Calculated properties

Within DFT-LDA, YTeF (space group Cmcm) is found to have an electron effective mass of 2.56 m_e.
Within WC, Sc₂CaSnO₆ (space group R3) is found to have an electron effective mass of 0.56 m_e.
Y₂S₂Se (space group Immm) was studied in r2SCAN meta-GGA, where its electron effective mass equals 0.47 m_e.
Ag2Bi2S3Se (space group C2) was studied in AK13, where its electron effective mass equals 0.33 m_e.
Zn₆TaV₃O₁₆ (space group Cm) was studied in r2SCAN meta-GGA (remark: doubtful), where its electron effective mass equals 4.12 m_e.
Within r2SCAN+D4, Ga₂BiSbO₈ (space group Cmmm) is found to have an electron effective mass of 0.18 m_e.
Within TASK, Li₂LaYTe₄ (space group P2/m) (remark: doubtful) is found to have an electron effective mass of 0.45 m_e.
Within r2SCAN meta-GGA, NaScCuAgCl₆ (space group R3) (remark: doubtful) is found to have an electron effective mass of 3.08 m_e.
KLi₂Bi (space group Pmmn) was studied in r2SCAN meta-GGA, where its electron effective mass equals 0.16 m_e.
BaSrMgP₂ (space group Cmc2₁) was studied in r2SCAN meta-GGA, where its electron effective mass equals 0.39 m_e.
Within r2SCAN meta-GGA, CaMg₂AsP (space group P-3m1) (m/n superlattice, m = 2, n = 2) is found to have an electron effective mass of 0.43 m_e.
Within DFT (PBEsol), AuAl₃As₂Se₂ (space group P-4m2) is found to have an electron effective mass of 0.08 m_e.